Task: estimate the DFT (r2SCAN) result for NiAuGa [Cmcm].
Answer: size of the Ga NMR quadrupolar coupling C_Q 26.4 MHz and maximum gallium nuclear quadrupole resonance (NQR) frequency 15.2 MHz

Q: What does r²SCAN+rVV10 shifted to the HSE06 gap give for AgBS₂ [C2/c]?
A: The b-axis refractive index at 589 nm is 2.43, the 589 nm refractive index for polarization 20° off the c-axis is 2.56 and the index of refraction at 10° to the a-axis for a wavelength of 589 nm is 2.62.

Task: estimate the DFT (r2SCAN) result for the Mg-Rh-In compound MgRh₃In₂ [P-3m1].
Answer: unscreened Drude plasma energy 4.35 eV, minimum principal-axis bare plasma energy ħω_p,min 3.42 eV, lowest plasmon frequency 15.07 eV, LSPR quality factor −ε′/ε″ (λ = 633 nm) 0.02, α_s (opaque sample) 44 % and visible light transmittance of a 10 nm film 25 %

Q: What does r²SCAN+rVV10 give for the 121Sb Mössbauer spectrum of Sr2PtSbN [P4/mmm]?
A: The Sb isomer shift relative to InSb is 0.25 mm/s, the quadrupolar coupling constant at the Sb nucleus is -14.47 mm/s, the antimony electric field gradient (V_zz) is 33.0 ×10²¹ V/m² and the EFG asymmetry (Sb) is 0.00.

Q: What does hybrid DFT (HSE06) give for LiAcAsH [P4/nmm]?
A: The calculated smallest direct band-gap energy E_g,dir is 1.03 eV, the calculated band gap with SOC is 0.94 eV and the calculated min. direct gap (incl. SOC) is 1.01 eV.

Task: estimate the hybrid DFT (HSE06) result for the yttrium vanadium fluoride YVF₅ [C2/c].
Answer: calculated energy gap 3.79 eV

Q: What does DFT (r2SCAN) give for the yttrium nickel boride YNi₂B₂ [C2/c]?
A: The single-crystal elastic constant C46 is -18.7 GPa.

Task: estimate the DFT (r2SCAN) result for the La-Ru-Ag compound La₄RuAg [F-43m].
Answer: single-crystal elastic constant C11 61.5 GPa, single-crystal elastic constant C12 42.6 GPa and single-crystal elastic constant C44 9.0 GPa

Task: estimate the r²SCAN shifted to the HSE06 gap result for the potassium calcium iridium oxide K₃Ca₂IrO₆ [C2/m].
Answer: b-axis refractive index at 589 nm 1.01, index of refraction for a-polarized light (589 nm) 1.58 and n(589 nm, E ⊥ ab) 2.14

Q: What does DFT (r2SCAN) give for the V-Mo-Mn compound VMoMn₄ [C2]?
A: The mean Bader atomic volume of vanadium is 11.7 Å^3, the mean Bader atomic volume of molybdenum is 17.8 Å^3 and the mean Bader atomic volume of manganese is 12.9 Å^3.

Task: estimate the r²SCAN+rVV10 result for Ca2Ge2Bi [P4/mbm].
Answer: ratio of absorption cross-section to particle volume for a small sphere suspended in water at wavelengths of 400 to 700 nm 12 μm²/μm³ and ratio of absorption cross-section to particle volume for a small sphere suspended in water at wavelengths of 700 to 1350 nm 8.5 μm²/μm³

Q: What does DFT (r2SCAN) give for Sc2RuAl [P4/mmm] (remark: metallic, and in good metals electrons carry most of the heat)?
A: The Pugh's ratio B/G is 1.72, the speed of sound (longitudinal) is 6.19 km s⁻¹, the shear sound velocity is 3.54 km s⁻¹, the mean sound speed is 3.93 km s⁻¹, the θ_Debye is 448 K and the amorphous limit of the lattice thermal conductivity is 1.1 W/m-K.